Calculated properties

Calculations on a defect pair of C-site F and Si-site vanadium in 4H-silicon carbide in P63mc (4H polytype, charge -1, Cs symmetry, atom: the defect's F, with 1 Si and 1 V as neighbours) with r2SCAN yield an on-site force constant (stiffest axis, with all other atoms held) of 37.2 eV/Å², an on-site force constant (middle axis, with all other atoms held) of 4.44 eV/Å² and an on-site force constant (softest axis, with all other atoms held) of 2.14 eV/Å².